Simulation summary

KAgO₂ in No. 47, -2% isotropic strain within the (001) plane
functional: HSE12
calculated band gap: 2.9 eV

UAg₂Si₂ in No. 139
functional: HSE06 hybrid DFT
calculated band gap: 0.0 eV

MgHgZn2Te4 in Amm2, -1% biaxial strain in the (010) plane
functional: HSE06 hybrid DFT
calculated band gap: 1.4 eV

Ag3Al5 in Cm, -1% biaxial strain in the (001) plane
functional: HSE06 hybrid DFT
calculated band gap: 0.0 eV